DFT results

[r2SCAN+rVV10] GaN(10-10) with NH2 and H coadsorbed on all surface Ga and N sites, respectively (one per site), reaction N-H* + SiH3(NiPr2) → N-SiH3* + HNiPr2 (first ligand exchange), 0.99 nm² cell: top of the slab's occupied states referenced to vacuum before the step = -5.09 eV, slab LUMO energy relative to vacuum before the reaction step = -2.53 eV, post-reaction HOMO level of the slab relative to E_vac (any gaseous by-product removed) = -5.34 eV, energy of the slab's lowest unoccupied state relative to the vacuum level after reaction and removal of any gas-phase product = -2.76 eV
[r2SCAN+rVV10] a-SiO2 at a surface coverage of 4.1 OH/nm², reaction O-H* + Si2Cl6 → O-SiCl3* + SiHCl3 (first ligand exchange; SiCl3 = trichlorosilyl), 1.45 nm² cell (remark: one patch of a glass that a learned potential made): top of the slab's occupied states referenced to vacuum before the step = -8.14 eV, slab LUMO energy relative to vacuum before the reaction step = -1.94 eV, outward dipole change Δμ per cell (TS − initial surface) = -0.34 e Å, Hirshfeld atomic charge q of the O reaction center at the transition state = -0.18 e
[r2SCAN+rVV10] (100) germanium with a 2×1 dimer reconstruction and every dimer atom singly H-terminated, etch step (*Ge)2(*GeH)GeF + F2(g) → (*Ge)2GeF2 + *GeHF (F2 breaking the Ge-Ge dimer bond), 1.28 nm² cell (remark: its k-points omit Γ, so the gap may be too wide): highest occupied orbital energy of the initial slab on the absolute vacuum scale = -5.22 eV, lowest unoccupied level of the slab relative to the vacuum level before reaction = -3.83 eV, E_HOMO of the reacted slab (E_vac = 0, any gas product removed) = -5.33 eV, slab LUMO energy vs. vacuum after reaction, with any gas-phase product removed = -3.86 eV
[r2SCAN+rVV10] a-InGaZnO4 at a surface coverage of 6.9 OH/nm², reaction O-H* + ZrCl4 → O-ZrCl3* + HCl (first ligand exchange), 1.16 nm² cell (remark: one patch of a glass that a learned potential made): top of the slab's occupied states referenced to vacuum before the step = -5.86 eV, slab LUMO energy relative to vacuum before the reaction step = -3.99 eV
[r2SCAN+rVV10] a-Al2O3 with F at an areal density of 7.2 × 10¹⁴ cm⁻², etch step *AlF2 + *O + HF(g) + H2O(g) → *AlF2-F + *O-H + H2O(g), where F is shared with Al (HF splitting its H-F bond over AlF2 and O, with H2O as the proton's relay), at a site with one Al that starts bonded to F at 1.65, F at 1.72, O at 1.79 and O at 1.82 Å, 1.11 nm² cell (remark: one patch of a glass that a learned potential made; one site of one small amorphous model; other bonds change too; the surface is metastable, as it has a lower form): E_HOMO of the reacted slab (E_vac = 0, any gas product removed) = -8.52 eV, slab LUMO energy vs. vacuum after reaction, with any gas-phase product removed = -3.95 eV, Δμ per cell along the outward normal (final minus initial surface, any gaseous product removed) = 0.02 e Å
[r2SCAN+rVV10] β-Si3N4(0001) with 6.0 × 10¹⁴ Si-H and 6.0 × 10¹⁴ NH cm⁻², etch step (*N)2(*NH)SiH + HF(g) + NH3(g) → (*N)2(*NH)SiF + H2(g) + NH3(g) (HF replacing H, with NH3 as the proton's relay), 1.50 nm² cell: highest occupied orbital energy of the initial slab on the absolute vacuum scale = -5.15 eV, lowest unoccupied level of the slab relative to the vacuum level before reaction = -0.63 eV, E_HOMO of the reacted slab (E_vac = 0, any gas product removed) = -5.27 eV, slab LUMO energy vs. vacuum after reaction, with any gas-phase product removed = -0.74 eV
[r2SCAN+rVV10] AlN(10-10), with one F on each top Al and one H on each top N, etch step *Al + *NH + HF(g) + H2O(g) → *Al-F + *NH-H + H2O(g) (HF splitting its H-F bond over Al and NH, with H2O as the proton's relay), 0.93 nm² cell: highest occupied orbital energy of the initial slab on the absolute vacuum scale = -8.55 eV, lowest unoccupied level of the slab relative to the vacuum level before reaction = -3.28 eV
[r2SCAN+rVV10] amorphous Si2N2O with 1.7 NH2, 3.4 OH and 3.4 NH per nm², reaction NH2* + H2S → SH* + NH3 (surface group's replacement), 1.18 nm² cell (remark: one patch of a glass that a learned potential made): top of the slab's occupied states referenced to vacuum before the step = -5.59 eV, slab LUMO energy relative to vacuum before the reaction step = -1.15 eV, outward dipole change Δμ per cell (TS − initial surface) = -0.24 e Å, Hirshfeld atomic charge q of the Si reaction center at the transition state = 0.53 e
[r2SCAN+rVV10] fluorinated wurtzite ZnO(0001) with 5.6 bridging F per nm², etch step *ZnF2 + HCl(g) → *ZnF2-Cl + H (on 1 F), where Cl is shared with Zn (HCl splitting its H-Cl bond), 1.08 nm² cell (remark: the polar slab has an unscreened field): highest occupied orbital energy of the initial slab on the absolute vacuum scale = -6.82 eV, lowest unoccupied level of the slab relative to the vacuum level before reaction = -5.23 eV
[r2SCAN+rVV10] otherwise H-passivated Si(110) surface, reaction SnH3* + H* → SnH2* + H2(g) (elimination from an adsorbed fragment; the group's H leaves with the other site's H) at two bonded surface atoms (Ge-SnH3 and Ge-H), 1.25 nm² cell (remark: its k-points omit Γ, so the gap may be too wide; the path's product lies well above the lowest): post-reaction HOMO level of the slab relative to E_vac (any gaseous by-product removed) = -4.86 eV, energy of the slab's lowest unoccupied state relative to the vacuum level after reaction and removal of any gas-phase product = -3.71 eV
[r2SCAN+rVV10] (100) silicon with a 2×1 dimer reconstruction and every dimer atom singly Cl-terminated, etch step Cl2(g) → Cl (held as an anion, near the surface but with no covalent bond to it) + Cl (on the site's neighbour Si and the site's own Si), with the surface's Si-Si (the named bond) parted (the first reaction of Cl2 near the Si-Si back bond of (*Ge)(*Si)SiCl2; once the site has reacted with 1 Cl2; Ge in place of one of the site's Si neighbours), 1.18 nm² cell (remark: includes the strain of a crowded layer; its k-points omit Γ, so the gap may be too wide): highest occupied orbital energy of the initial slab on the absolute vacuum scale = -6.11 eV, lowest unoccupied level of the slab relative to the vacuum level before reaction = -4.62 eV